With r²SCAN + SOC, we obtain for holes in HgSO4 [Pmn21] a S (300 K, doping 1e+18 cm⁻³) of 702 uV/K, a S (300 K, doping 1e+19 cm⁻³) of 504 uV/K, a S (300 K, doping 1e+20 cm⁻³) of 308 uV/K and a S (300 K, doping 1e+21 cm⁻³) of 127 uV/K.

Calculations on electrons in SrAl2(P2O7)2 [P-1] with HSE06 + SOC yield a S (300 K, doping 1e+18 cm⁻³) of -432 uV/K, a S (300 K, doping 1e+19 cm⁻³) of -240 uV/K, a S (300 K, doping 1e+20 cm⁻³) of -84 uV/K and a S (300 K, doping 1e+21 cm⁻³) of -20 uV/K.

With r²SCAN + SOC, we obtain for electron carriers in L-antimony(III) oxyfluoride [Pnma, orthorhombic] a S (300 K, doping 1e+18 cm⁻³) of -544 uV/K, a S (300 K, doping 1e+19 cm⁻³) of -347 uV/K, a S (300 K, doping 1e+20 cm⁻³) of -164 uV/K and a S (300 K, doping 1e+21 cm⁻³) of -50 uV/K.

With r²SCAN + SOC, we obtain for positive charge carriers (holes) in cuprous oxide [P21/m, monoclinic] (remark: The undoped crystal's own electrons and holes change the coefficient by 10 μV/K or more up to 10²⁰ per cm³ at 300 K, up to 10²⁰ at 600 K and up to 10²¹ at 900 K, and the second set's often at heavier doping and lower temperature too. Those values, of which some even have their sign reversed, hang on the overlap, and on giving electrons and holes the same relaxation time. r2SCAN can close a real gap. HSE06 gives these bands a gap of 0.35 eV) a S (300 K, doping 1e+18 cm⁻³) of 1 uV/K, a S (300 K, doping 1e+19 cm⁻³) of 3 uV/K, a S (300 K, doping 1e+20 cm⁻³) of 12 uV/K and a S (300 K, doping 1e+21 cm⁻³) of 48 uV/K.

With DFT-HSE06, we obtain for holes in TlErSe2 [R-3m] a S (300 K, doping 1e+18 cm⁻³) of 333 uV/K, a S (300 K, doping 1e+19 cm⁻³) of 152 uV/K and a S (300 K, doping 1e+20 cm⁻³) of 43 uV/K.

With r²SCAN + SOC, we obtain for positive charge carriers (holes) in Ge4TeSe3 [Pmn21, orthorhombic] (remark: The undoped crystal's own electrons and holes change the coefficient by 10 μV/K or more up to 10¹⁸ per cm³ at 600 K and up to 10¹⁹ at 900 K, and the second set's often at heavier doping and lower temperature too. Those values hang on the gap, and on giving electrons and holes the same relaxation time. r2SCAN usually makes a gap too narrow. HSE06 gives these bands a gap of 0.81 eV) a S (300 K, doping 1e+18 cm⁻³) of 471 uV/K, a S (300 K, doping 1e+19 cm⁻³) of 282 uV/K, a S (300 K, doping 1e+20 cm⁻³) of 134 uV/K and a S (300 K, doping 1e+21 cm⁻³) of 56 uV/K.

With HSE06 + SOC, we obtain for electron carriers in YAgP2S6 [P-31c, trigonal] a S (300 K, doping 1e+18 cm⁻³) of -659 uV/K, a S (300 K, doping 1e+19 cm⁻³) of -461 uV/K, a S (300 K, doping 1e+20 cm⁻³) of -262 uV/K and a S (300 K, doping 1e+21 cm⁻³) of -73 uV/K.

Calculations on electron carriers in Ba4MgSi2N6 [Fddd, orthorhombic] with r²SCAN + SOC yield a S (300 K, doping 1e+18 cm⁻³) of -545 uV/K, a S (300 K, doping 1e+19 cm⁻³) of -348 uV/K, a S (300 K, doping 1e+20 cm⁻³) of -161 uV/K and a S (300 K, doping 1e+21 cm⁻³) of -37 uV/K.